First-principles data

At the rev-vdW-DF2//r2SCAN+rVV10 level, the etch step (*O)SiF3 + HF(g) → *OH + SiF4(g) (HF breaking the last Si-O back bond; once the site has reacted with 3 HF) on bare α-quartz SiO2(0001) closed by siloxane bridges (simulation cell of 1.44 nm²) (remark: not checked against measurements) shows an energy of adsorption before reaction (negative = favourable) of -0.23 eV, an E(separated products) − E(separated reactants) of -0.25 eV, a net energy change from separated reactants to separated products at the best site located of -0.31 eV, a reaction energy before product desorption (relative to isolated reactants) of -0.48 eV and a desorption energy of the gas-phase product of 0.24 eV.
At the HSE level, Be on Hf's site in monoclinic HfO2 (P21/c) (charge -1, spin 1/2, about C1 symmetry, nucleus: Be with 3 O at 1.53 to 1.57 Å and 1 Hf at 2.59 Å, part of the defect, 3.21 Å from the atom with the most spin) (remark: this charge is never the stable one) shows a principal ⁹Be hyperfine coupling smallest in magnitude of 0.38 MHz, an intermediate-magnitude principal ⁹Be hyperfine value of -0.39 MHz and a largest in absolute value of the three ⁹Be principal hyperfine couplings of 0.44 MHz.